First-principles data

r²SCAN ΔSCF on r²SCAN+rVV10 geometries run on a-SiO2 (4.1 Si-CH3/nm²), C atom (in a molecule with no bond to the surface; bonded to 3 H and C; one of 4 alike) of intact adsorbed Zr(NEtMe)4, coverage 0.69 per nm² (remark: not checked against measurements; one small patch, and a learned potential made the glass) finished: core-level C 1s binding-energy shift (relative to C bonded to 3 H and C in gaseous Zr(NEtMe)4) = -0.83 eV, initial-state part of the C 1s shift (relative to C bonded to 3 H and C in gaseous Zr(NEtMe)4) = -0.21 eV, final-state (screening) part of the C 1s shift (relative to C bonded to 3 H and C in gaseous Zr(NEtMe)4) = -0.62 eV
PBEsol ΔSCF on r²SCAN+rVV10 geometries run on pristine ruthenium (0001) substrate, C atom (in CH3; bonded to 3 H, and to 3 Ru of the surface) of reacted Pt(MeCp)Me3 (split into C2H6Pt (on Ru), C6H7 (on Ru) and CH3 (on Ru)), coverage 0.99 per nm² (remark: not checked against measurements; other products may be lower) finished: core-level C 1s binding-energy shift (relative to C bonded to 3 H and Pt in gaseous Pt(MeCp)Me3, after adding the adsorbate-free surface's work function) = 0.08 eV
r²SCAN ΔSCF on r²SCAN+rVV10 geometries run on bare monoclinic HfO2(-111), C atom (bonded to 2 H, C and Ga; C-C 1.53 Å, C-Ga 2.00 Å) of intact adsorbed GaEt3, coverage 0.76 per nm² (remark: not checked against measurements) finished: core-level C 1s binding-energy shift (relative to C bonded to 2 H, C and Ga in gaseous GaEt3) = -0.78 eV, initial-state part of the C 1s shift (relative to C bonded to 2 H, C and Ga in gaseous GaEt3) = 0.39 eV, final-state (screening) part of the C 1s shift (relative to C bonded to 2 H, C and Ga in gaseous GaEt3) = -1.17 eV